Computed values

We ran r2SCAN+rVV10 on P42/nmc tetragonal HfO$_{2}$, Mn on 6.25% of cation sites, compensating O vacancies on 3.12% of O sites (fully relaxed Hf$_{30}$Mn$_{2}$O$_{62}$ supercell, one special quasi-random structure) (remark: the tetragonal cell is distorted, and is tetragonal only on average) and found that its mean Z* of Mn is 2.49 e, its mean Z* of Hf is 5.20 e and its mean Z* of O is -2.60 e.